According to DFT-PBEsol, Fe$_2$Pt$_4$Pd$_3$ (100) (C2/m) (8.2 Å film) has a surface energy σ of 2.1 J m-2.
According to DFT-HSE06, TaNiCu (11-20) (P-6m2) (6.2 Å film) (remark: doubtful: it includes the strain energy of another functional's geometry) has a surface energy σ of 2.5 J m-2.
According to DFT-r2SCAN, Nb$_4$VGe$_3$ (100) (I4/mcm) (10.0 Å film) has a surface energy σ of 2.5 J m-2.
At the PET-MAD-S 1.6 (machine-learned potential) level, ordered Ga$_{0.4}$Al$_{0.6}$As$_{0.6}$Sb$_{0.4}$ (100) (I-4m2) (4.2 Å film) shows a surface energy σ of 0.6 J m-2.
At the DFT-PBEsol level, La$_2$NiCuGe$_2$ (11-20) (P-6m2) (4.2 Å film) shows a surface energy σ of 1.3 J m-2.
According to vdW-DF3-opt2, MoRu$_6$Al$_5$ (001) (Immm) (19.0 Å film) (remark: doubtful: it includes the strain energy of another functional's geometry) has a surface energy σ of 2.5 J m-2.
At the r2SCAN+SOC level, AuAg (100) (Pmma) (11.9 Å film) shows a surface energy σ of 0.9 J m-2.
At the SevenNet-l3i5 (machine-learned potential) level, CdGaNO (100) (Pca2$_1$) (11.6 Å film) shows a surface energy σ of 1.0 J m-2.
At the r2SCAN+SOC level, the (001) surface of Zr3NbN3 (Cmcm) (6.9 Å film) (remark: doubtful: it includes the strain energy of another functional's geometry) shows a surface energy σ of 1.7 J m-2.
At the DFT-HSE06 level, the (100) surface of Sr2CeO4 (Pbam) (9.1 Å film) shows a surface energy σ of 1.1 J m-2.
At the PET-MAD-S 1.6 (machine-learned potential) level, AgBiSTe (100) (P4/nmm) (4.7 Å film) shows a surface energy σ of 0.2 J m-2.
At the DFT-HSE06 level, NbSn$_2$ (100) (I4/mmm) (7.3 Å film) (remark: doubtful: it includes the strain energy of another functional's geometry) shows a surface energy σ of 1.5 J m-2.
At the SG4 level, Ag$_2$AsSe$_3$ (010) (Imm2) (6.0 Å film) (remark: doubtful: it includes the strain energy of another functional's geometry) shows a surface energy σ of 0.2 J m-2.
According to SCAN+rVV10, V$_4$W$_3$Mn (110) (P4/mmm) (10.6 Å film) (remark: doubtful: it includes the strain energy of another functional's geometry) has a surface energy σ of 3.4 J m-2.
According to DFT-PBEsol, BaO$_3$ (010) (Aea2) (14.3 Å film) has a surface energy σ of 0.4 J m-2.
At the DFT (LDA) level, SrSn$_2$Te$_3$ (100) (Immm) (9.1 Å film) (remark: doubtful: it includes the strain energy of another functional's geometry) shows a surface energy σ of 0.4 J m-2.
At the PET-OMat-S (machine-learned potential) level, Mn$_2$Co$_3$Al (010) (Cmmm) (17.8 Å film) shows a surface energy σ of 2.6 J m-2.
According to SevenNet-l3i5 (machine-learned potential), Pd$_5$Sn (10-10) (R32) (5.5 Å film) has a surface energy σ of 1.3 J m-2.
At the DFT-PBEsol level, RbLiCd$_3$O$_4$ (010) (Cm) (3.7 Å film) shows a surface energy σ of 0.5 J m-2.
According to PET-OMat-S (machine-learned potential), Pd$_8$CuGe$_2$ (001) (Immm) (11.5 Å film) has a surface energy σ of 1.3 J m-2.
At the TM level, L12 Pt$_3$In (111) (Pm-3m) (6.9 Å film) (remark: doubtful: it includes the strain energy of another functional's geometry) shows a surface energy σ of 1.8 J m-2.
According to DFT-HSE06, EuCdPb (11-20) (P6$_3$mc) (5.0 Å film) (remark: doubtful: it includes the strain energy of another functional's geometry) has a surface energy σ of 0.7 J m-2.
According to vdW-DF, Zr$_2$TiAu (110) (P4/mmm) (8.8 Å film) (remark: doubtful: it includes the strain energy of another functional's geometry) has a surface energy σ of 1.6 J m-2.
According to DFT-r2SCAN, Ca$_3$PdIn$_3$Ge$_2$ (10-10) (P-62m) (18.9 Å film) has a surface energy σ of 0.9 J m-2.